First-principles data

Q: What does LDA on r²SCAN+rVV10 geometries give for a polar o-phase (Pca21) ZrO<sub>2</sub> (101) film with 8 layers of metal ions and vacuum on both sides (polarized along c, with Cl⁻ and H⁺ adsorbed on the positive and negative surfaces respectively, each at a coverage of 1 per 37 Å²) (remark: not checked against measurements; sensitive to the arrangement of H)?
A: The vacuum level at the polarization's positive face minus that at its negative face is 1.03 eV.

Task: estimate the r²SCAN on r²SCAN+rVV10 geometries result for a polar o-phase (Pca21) Hf<sub>0.5</sub>Zr<sub>0.5</sub>O<sub>2</sub> (001) film with 2 layers of metal ions and vacuum on both sides (c as the polar axis, Hf layers alternating with Zr layers, each surface carrying 2 adsorbed H<sub>2</sub>O per 26 Å²) (remark: not checked against measurements; it may have no barrier to the lower form; sensitive to the arrangement of H; only metastable).
Answer: vacuum level at the polarization's positive face minus that at its negative face -0.33 eV

Q: What does LDA on r²SCAN+rVV10 geometries give for a polar o-phase (Pca21) HfO<sub>2</sub> (111) film with 5 layers of metal ions and vacuum on both sides (polar c direction, ε<sub>∥</sub> = -1.5% (biaxial), each 44 Å² cell carrying 1 extra OH⁻ on its positive surface and 1 extra H⁺ on its negative surface) (remark: not checked against measurements; sensitive to the arrangement of H)?
A: The vacuum level at the polarization's positive face minus that at its negative face is 0.29 eV.

Task: estimate the HSE06 on r²SCAN+rVV10 geometries result for an isolated AlN(0001) slab of 3 cation planes built from the P6_3mc wurtzite phase (2×2 slab model with a 33 Å² cross section, F⁻/H⁺ added to the positive/negative side, 3 per side) (remark: not checked against measurements; sensitive to the arrangement of H).
Answer: vacuum level at the polarization's positive face minus that at its negative face 4.82 eV

Task: estimate the PBEsol on r²SCAN+rVV10 geometries result for an isolated GaN(0001) slab of 10 cation planes built from the P6_3mc wurtzite phase (2×2 slab model with a 35 Å² cross section, F⁻/H⁺ added to the positive/negative side, 3 per side) (remark: not checked against measurements; sensitive to the arrangement of H).
Answer: vacuum level at the polarization's positive face minus that at its negative face 3.73 eV

Task: estimate the PBEsol on r²SCAN+rVV10 geometries result for an isolated ZnO(0001) slab of 6 cation planes built from the P6_3mc wurtzite phase (2×2 slab model with a 36 Å² cross section, Cl⁻/H⁺ added to the positive/negative side, 2 per side) (remark: not checked against measurements; sensitive to the arrangement of H).
Answer: vacuum level at the polarization's positive face minus that at its negative face 2.35 eV